compound, space group, system, theory, result, observed
Ta-W-Co compound TaWCo4, P-6m2, -, GGA-PBEsol, a-axis length 4.655 Å; lattice parameter c 7.598 Å, -
Hf-Mo compound HfMo2, Fd-3m, -, GGA-PBEsol, electronic density of states near the Fermi level (within about 0.4 eV) 0.585 states/eV per atom, -
LaAlO3 (lanthanum aluminum oxide), I4/mcm, "(100) facet, slab thickness = 8.1 Å", PW91, ionization potential (IP) 6.09 eV, -
ZrNbCN, R3m, -, SevenNet-0 (machine-learned potential), V/N 11.9 Å3/atom, -
columbite TiO2 (100), -, slab thickness = 4.6 Å, HSE03, ionization potential (IP) 8.83 eV, "TiO2 (anatase, I41/amd): ionisation energy = 7.3 eV (valence band maximum relative to vacuum)"
TaNbP2, P-6m2, "(11-20) surface, 9.9 Å film", GGA-PBE, E_vac − EF 4.03 eV, -
W3MoSi8, C2/m, "Sn substituting for Si (site 1 of 3), 1 in 24", PET-OMat-S (machine-learned potential), energy of substitution 2.21 eV, -
NbTi3Si4 (niobium titanium silicide), Pmmm, -, AM05, electronic density of states near the Fermi level (within about 0.4 eV) 0.624 states/eV per atom, -